DFT-PBEsol run on PbCdZn₂Se₄ (I4̄), (100) surface, 12.2 Å film (remark: doubtful: the cells may differ in a second way, such as a distortion that only some of them made, so their differences needn't come from the stated change) finished: surface energy = 0.54 J/m²
PET-MAD-S 1.6 (machine-learned potential) run on KTlAu₂Te₂ (P3̄m1), (112̄0) surface, 7.0 Å film finished: surface energy = 0.22 J/m²